Crystal & Symmetry & System & Method & Remark & Static k value & experiment \\
\hline
wolframite-type GaTaO4 & P2/c & - & DFT-PBEsol & - & 22.5 & - \\
CaIn2GeO6 & R-3 & - & DFT-PBEsol & - & 10.8 & - \\
NaBaSnNbO$_{6}$ & No. 216 & - & DFT-PBEsol & - & 45.8 & - \\
ScLaAl$_{2}$O$_{6}$ & No. 164 & - & DFT-PBEsol & - & 21.7 & - \\
Li$_{6}$UO$_{6}$ & No. 166 & +3% biaxial strain in the (0001) plane & DFT-r2SCAN & - & 7.1 & - \\
Cs$_{2}$N$_{3}$Br & No. 127 & - & DFT-PBEsol & - & 7.0 & - \\
RbAlBiH & P3m1 & - & SG4 & doubtful & 14.9 & - \\
AlB$_{5}$N$_{6}$ & No. 156 & at 9 GPa & DFT-PBEsol & - & 7.9 & - \\
Sc3In2N5 & Immm & +3% biaxial strain in the (100) plane & DFT-r2SCAN & doubtful & 64.7 & - \\
CsH & Pm-3m & +3% biaxial strain in the (111) plane & DFT (LDA) & - & 13.9 & - \\
C$_{4}$H$_{10}$Cl$_{2}$N$_{6}$O$_{4}$Zn & No. 14 & - & DFT-r2SCAN & - & 5.5 & - \\
MgCd2ZnTe4 & P-42m & - & DFT-PBEsol & doubtful & 10.7 & - \\
LaScO$_{3}$ & No. 156 & on the lattice of LaYO3 & DFT-PBEsol & - & 29.5 & unstrained LaScO3 (Pnma): static permittivity = 30 (298 K) \\
BeO & P42/mnm & - & DFT (LDA) & - & 6.6 & BeO (P63mc): static permittivity = 6.7 (at 10 GHz) \\
BaGe4O9 & P321 & +1.6% biaxial strain in the (11-20) plane, other dimensions held & DFT-PBEsol & - & 12.2 & - \\
Ba$_{2}$CN$_{2}$H$_{2}$ & No. 164 & - & DFT-PBEsol & - & 9.2 & - \\